Q: What does transition-state theory on r2SCAN+rVV10 give for the reaction C-H* + RuO4 → C-(RuO4·H)* on methylated amorphous SiO2 as a model for SiOCH, with 2.8 Si–CH3 nm⁻² and 1.4 OH nm⁻² (A = 1.45 nm², P = 10 Pa) (remark: this method missed its lab check on sticking probabilities; a lower, reacted state exists; one patch of a glass that a learned potential made; the slab may have a lower form)?
A: The Arrhenius activation energy of the reaction from the adsorbed state (250 °C) is 1.27 eV, the log10 of the prefactor of the reaction from the adsorbed state in s⁻¹ (250 °C) is 11.5, the log10 of the rate constant of the reaction from the adsorbed state in s⁻¹ (250 °C) is -0.8, the log10 of the reverse rate constant in s⁻¹ (250 °C) is -6.3 and the log10 of the reaction probability per collision (250 °C) is -11.5.